Compound; Space group; Functional; Result
Fe₅IrTi₆; No. 71; r²SCAN; "abs(m_spin) on Ti (SOC) 0.61 μ_B; spin contribution to the total magnetic moment with SOC 1.30 μB per formula unit"
bismuth oxytelluride; No. 139; r2SCAN shifted to the HSE06 gap; "static refractive index n(0) 3.54; electronic contribution to the dielectric constant 12.5; refractive index n (λ = 589 nm) 4.42; birefringence Δn at long wavelengths 0.435; 589 nm birefringence 0.824; lowest photon energy with direct absorption coefficient α_dir ≥ 1 μm⁻¹ 1.68 eV"